Experimentally, unstrained LaFeO3 (orthorhombic perovskite, Pnma) has a saturation moment per atom of 0.0088 μB (single crystal, in a saturating field, weak ferromagnetic moment of canted antiferromagnet). According to DFT-PBEsol, orthorhombic LaFeO3 [Imma, no. 74] (+1.6% biaxial strain parallel to (001), zero out-of-plane strain) has a net magnetization of 0.60 Bohr magnetons per atom.
According to DFT-r2SCAN, monoclinic Pb2Ge3C [Cm, no. 8] (P = 8 GPa) has a distance from Pb to its farthest first-shell neighbor of 2.317 angstrom and a change in cell volume of -9.763 %.